Computed values

According to SevenNet-l3i5 (machine-learned potential), a 2D form of Hf2Sn2TeS3Se4 has an energy of mixing from HfSnS2Se2 and HfSnTe2Se2 as such sheets of -10.06 meV/atom.
According to SevenNet-l3i5 (machine-learned potential), a 2D form of HfSnTeSSe2 has an energy of mixing from HfSnS2Se2 and HfSnTe2Se2 as such sheets of -4.345 meV/atom.